Calculated properties

Calculations on Ba8PdP2 (C2/m) with r2SCAN yield a plasma energy ħω_p of 0.85 eV, a v_F,rms of 1.93 ×10⁵ m/s, a resistivity–mean free path product (ρλ) of 138 ×10⁻¹⁶ Ω m², a minimum plasma frequency of 0.59 eV, a maximum plasma energy ħω_p of 1.09 eV and a ρλ along the most favorable axis of 86.2 ×10⁻¹⁶ Ω m².

With r2SCAN, we obtain for SrLaZn (I4mm) a plasma energy ħω_p of 2.09 eV, a v_F,rms of 2.87 ×10⁵ m/s, a resistivity–mean free path product (ρλ) of 33.1 ×10⁻¹⁶ Ω m², a minimum plasma frequency of 0.71 eV, a maximum plasma energy ħω_p of 2.52 eV and a ρλ along the most favorable axis of 23.2 ×10⁻¹⁶ Ω m².

Calculations on SrCa2Zn (Immm) with r2SCAN yield a plasma energy ħω_p of 3.20 eV, a v_F,rms of 4.22 ×10⁵ m/s, a resistivity–mean free path product (ρλ) of 22.7 ×10⁻¹⁶ Ω m², a minimum plasma frequency of 2.96 eV, a maximum plasma energy ħω_p of 3.34 eV and a ρλ along the most favorable axis of 21.2 ×10⁻¹⁶ Ω m².

Calculations on Pr3RuCl3 (Pnma) with r²SCAN+rVV10 yield a plasma energy ħω_p of 1.33 eV, a v_F,rms of 2.44 ×10⁵ m/s, a resistivity–mean free path product (ρλ) of 73.8 ×10⁻¹⁶ Ω m², a minimum plasma frequency of 0.58 eV, a maximum plasma energy ħω_p of 2.14 eV and a ρλ along the most favorable axis of 29.5 ×10⁻¹⁶ Ω m².

Calculations on Ba6RhP (R-3) with r2SCAN yield a plasma energy ħω_p of 1.00 eV, a v_F,rms of 1.97 ×10⁵ m/s, a resistivity–mean free path product (ρλ) of 105 ×10⁻¹⁶ Ω m², a minimum plasma frequency of 0.98 eV, a maximum plasma energy ħω_p of 1.01 eV and a ρλ along the most favorable axis of 101 ×10⁻¹⁶ Ω m².

With r2SCAN, we obtain for Sr4RhGe (C2/c) a plasma energy ħω_p of 1.38 eV, a v_F,rms of 3.00 ×10⁵ m/s, a resistivity–mean free path product (ρλ) of 88.4 ×10⁻¹⁶ Ω m², a minimum plasma frequency of 0.78 eV, a maximum plasma energy ħω_p of 1.91 eV and a ρλ along the most favorable axis of 55.0 ×10⁻¹⁶ Ω m².

With r2SCAN, we obtain for Zr4CS (C2/m) a plasma energy ħω_p of 2.17 eV, a v_F,rms of 2.99 ×10⁵ m/s, a resistivity–mean free path product (ρλ) of 33.4 ×10⁻¹⁶ Ω m², a minimum plasma frequency of 1.88 eV, a maximum plasma energy ħω_p of 2.52 eV and a ρλ along the most favorable axis of 25.1 ×10⁻¹⁶ Ω m².

With r²SCAN+rVV10, we obtain for Ba4PdP (P2/m) a plasma energy ħω_p of 1.04 eV, a v_F,rms of 2.03 ×10⁵ m/s, a resistivity–mean free path product (ρλ) of 101 ×10⁻¹⁶ Ω m², a minimum plasma frequency of 0.70 eV, a maximum plasma energy ħω_p of 1.34 eV and a ρλ along the most favorable axis of 64.4 ×10⁻¹⁶ Ω m².

Calculations on Y4ZnGe3 (Pmm2) with r2SCAN yield a plasma energy ħω_p of 2.36 eV, a v_F,rms of 3.16 ×10⁵ m/s, a resistivity–mean free path product (ρλ) of 30.3 ×10⁻¹⁶ Ω m², a minimum plasma frequency of 0.74 eV, a maximum plasma energy ħω_p of 3.50 eV and a ρλ along the most favorable axis of 14.1 ×10⁻¹⁶ Ω m².

Calculations on Ba4As2Cl (R-3m) with r²SCAN+rVV10 yield a plasma energy ħω_p of 0.36 eV, a v_F,rms of 1.45 ×10⁵ m/s, a resistivity–mean free path product (ρλ) of 656 ×10⁻¹⁶ Ω m², a minimum plasma frequency of 0.11 eV, a maximum plasma energy ħω_p of 0.43 eV and a ρλ along the most favorable axis of 467 ×10⁻¹⁶ Ω m².

Calculations on RaFeAsO (P4/nmm) with r2SCAN yield a plasma energy ħω_p of 1.72 eV, a v_F,rms of 1.93 ×10⁵ m/s, a resistivity–mean free path product (ρλ) of 36.8 ×10⁻¹⁶ Ω m², a minimum plasma frequency of 0.17 eV, a maximum plasma energy ħω_p of 2.10 eV and a ρλ along the most favorable axis of 24.7 ×10⁻¹⁶ Ω m².

With r2SCAN, we obtain for LaY2MgC (P4/mmm) a plasma energy ħω_p of 1.80 eV, a v_F,rms of 2.62 ×10⁵ m/s, a resistivity–mean free path product (ρλ) of 42.2 ×10⁻¹⁶ Ω m², a minimum plasma frequency of 1.71 eV, a maximum plasma energy ħω_p of 1.84 eV and a ρλ along the most favorable axis of 41.8 ×10⁻¹⁶ Ω m².

With r²SCAN+rVV10, we obtain for Ba3Pd (Imm2) a plasma energy ħω_p of 1.23 eV, a v_F,rms of 2.21 ×10⁵ m/s, a resistivity–mean free path product (ρλ) of 78.1 ×10⁻¹⁶ Ω m², a minimum plasma frequency of 1.06 eV, a maximum plasma energy ħω_p of 1.31 eV and a ρλ along the most favorable axis of 70.1 ×10⁻¹⁶ Ω m².

Calculations on Ba2MgCu2 (R-3m) with r²SCAN+rVV10 yield a plasma energy ħω_p of 2.85 eV, a v_F,rms of 3.58 ×10⁵ m/s, a resistivity–mean free path product (ρλ) of 25.2 ×10⁻¹⁶ Ω m², a minimum plasma frequency of 2.37 eV, a maximum plasma energy ħω_p of 3.06 eV and a ρλ along the most favorable axis of 22.8 ×10⁻¹⁶ Ω m².

Calculations on Sr6CaMg2 (C2/m) with r2SCAN yield a plasma energy ħω_p of 1.95 eV, a v_F,rms of 2.63 ×10⁵ m/s, a resistivity–mean free path product (ρλ) of 37.3 ×10⁻¹⁶ Ω m², a minimum plasma frequency of 1.63 eV, a maximum plasma energy ħω_p of 2.23 eV and a ρλ along the most favorable axis of 29.8 ×10⁻¹⁶ Ω m².

Calculations on Sc4FeRh3 (I4/mmm) with r2SCAN yield a plasma energy ħω_p of 3.30 eV, a v_F,rms of 4.84 ×10⁵ m/s, a resistivity–mean free path product (ρλ) of 23.6 ×10⁻¹⁶ Ω m², a minimum plasma frequency of 3.21 eV, a maximum plasma energy ħω_p of 3.47 eV and a ρλ along the most favorable axis of 22.5 ×10⁻¹⁶ Ω m².